DFT results

Formula	Space group	Case	Functional	Directionally averaged κL at 300 K from the r2SCAN phonon BTE with one element's mass altered [W/(m K)]	Largest principal value of the r2SCAN BTE lattice thermal conductivity tensor at 300 K with the mass of one element artificially altered [W/(m K)]	Minimum over directions of the lattice thermal conductivity κl at 300 K from r2SCAN Boltzmann transport with mass substitution on one element [W/(m K)]	Ratio of maximum to minimum directional lattice thermal conductivity at 300 K from the Boltzmann transport equation with r2SCAN and an altered atomic mass for one element	Direction-averaged κL at 300 K without isotope scattering (r2SCAN phonon BTE, modified atomic mass for one element) [W/(m K)]	Average frequency-normalised phonon broadening at 300 K from Boltzmann transport in r2SCAN with a modified mass for one element [%]
Ba₃As₂P	P6̄2m	temperature: 300, mass of: P, mass: 300.0	Boltzmann equation in r2SCAN, with P's mass set to 300	1.37	1.45	1.33	1.09	1.37	2.28
dysprosium platinum oxide (Dy₂Pt₂O₇)	Fd3̄m	temperature: 300, mass of: Pt, mass: 118.7	Boltzmann equation in r2SCAN, with Pt's mass set to 118.7	14.19	14.19	14.19	1.00	14.24	1.39